First-principles data

When magnesium germanium arsenide (I$\bar{4}$2d) is calculated with HSE06, the calculated energy band gap is 1.50 eV.
When sodium tetrafluoroaluminate (P2$_{1}$/c) is calculated with r2SCAN, the net magnetization is 0.00 μ_B/atom.
We ran r2SCAN+rVV10 on LiIn$_{3}$Bi (Cm) and found that its volume per atom is 25.7 Å^3/atom.
When magnesium orthogermanate (Fd$\bar{3}$m) is calculated with r2SCAN, the density ρ is 4.39 g cm⁻³ and the atomisation energy per atom is 5.23 eV atom⁻¹. Experimentally, it has a density of 4.38 g/cm³ (spinel).
When Rb$_{4}$MgZnO$_{4}$ (I222) is calculated with r2SCAN, the density ρ is 4.36 g cm⁻³, the E$_{compound}$ − E$_{competing}$ phases is 33 meV atom⁻¹ and the atomisation energy per atom is 3.38 eV atom⁻¹.
When Ga2S3 (Imm2) is calculated with r2SCAN+rVV10, the frequency of the lowest-lying optical mode is 87 cm^-1, the highest optical phonon frequency for q → 0 including the nonanalytic term is 443 cm^-1 and the total width of the hyperbolic bands is 149 cm^-1.
We ran at 0 K, r2SCAN on cesium dithionate (P6$_{3}$mc) and found that its largest linear electro-optic coefficient at constant strain is 1.43 pm/V, its largest clamped electro-optic figure of merit n³r/ε with ε along the field is 0.78 pm/V and its clamped Pockels figure of merit n³r maximised over direction is 5.0 pm/V.
We ran r2SCAN on HoCuSnCl$_{6}$ (R$\bar{3}$) and found that its density ρ is 3.53 g cm⁻³ and its E$_{compound}$ − E$_{competing}$ phases is 33 meV atom⁻¹.